Computed values

formula	system	method	on-site force constant of As (softest direction) [eV/Å²]	on-site force constant of As (intermediate direction) [eV/Å²]	on-site force constant of As (stiffest direction) [eV/Å²]
monoclinic hafnia	As-for-Hf substitution, charge state +1	DFT (PBEsol)	22.4	26.7	30.3